Calculated properties

AlF3(10-14) grown on Ca3SnO(110)
functional: r²SCAN+rVV10 with HSE06 band edges
valence-band offset (AlF3 minus Ca3SnO): -9.27 eV
conduction-band offset (AlF3 minus Ca3SnO): 1.24 eV

As2Te3(001) grown on cubic ZnS(100)
functional: r²SCAN+rVV10 with HSE06 band edges
valence-band offset (As2Te3 minus ZnS): 0.711 eV
conduction-band offset (As2Te3 minus ZnS): -2.03 eV

rhombohedral InSe(0001) grown on InP(111)B
functional: r²SCAN+rVV10 with HSE06 band edges
valence-band offset (InSe minus InP): -0.904 eV
conduction-band offset (InSe minus InP): -1.16 eV

KBrO3(11-20) grown on CaMg2As2(10-11), lattice match 2
functional: r²SCAN+rVV10 with HSE06 band edges
valence-band offset (KBrO3 minus CaMg2As2): -4.14 eV
conduction-band offset (KBrO3 minus CaMg2As2): -1.19 eV

BaF2(110) grown on Y3Al5O12(110)
functional: r²SCAN+rVV10 with HSE06 band edges
valence-band offset (BaF2 minus Y3Al5O12): -3.31 eV
conduction-band offset (BaF2 minus Y3Al5O12): -0.722 eV

Fd-3m ZnRh2O4(110) on P21/m TiS3(001)
functional: r²SCAN+rVV10 with HSE06 band edges
valence-band offset (ZnRh2O4 minus TiS3): -0.235 eV
conduction-band offset (ZnRh2O4 minus TiS3): 1.61 eV

Fm-3m NaI(110) on P42/mnm SnO2(110), fit 2
functional: r²SCAN+rVV10 with HSE06 band edges
valence-band offset (NaI minus SnO2): 1.83 eV
conduction-band offset (NaI minus SnO2): 3.45 eV

Pb3O4(110) grown on AgBr(111)
functional: r²SCAN+rVV10 with HSE06 band edges
valence-band offset (Pb3O4 minus AgBr): -0.210 eV
conduction-band offset (Pb3O4 minus AgBr): -0.412 eV